Computed values

transition-state theory on r²SCAN+rVV10 predicts that the reaction O-[C3H9Si]* + HfCp2Me2 → O-Hf(C5H5)2Me* + [C3H9Si]Me (HfCp2Me2 = bis(cyclopentadienyl)dimethylhafnium) at a full inhibitor layer of (dimethylamino)trimethylsilane (bound by SiMe3(NMe2) + H* → SiC3H9* + C2H7N; 2.8 per nm²) on a-SiO2 with a surface OH coverage of 4.1 per nm² (in-plane cell area 1.45 nm², pressure of the gas 10 Pa) (remark: not checked against measurements; a higher saddle may lie on the way; from a constrained structure, not a true saddle; one patch of a glass that a learned potential made; the slab has a lower form; with estimated vibrations) has a log10 of the net rate per site in s⁻¹, ignoring competing reactions (150 °C) of -31.5, a log10 of the net rate per site in s⁻¹, ignoring competing reactions (250 °C) of -25.8 and a log10 of the net rate per site in s⁻¹, ignoring competing reactions (350 °C) of -22.0.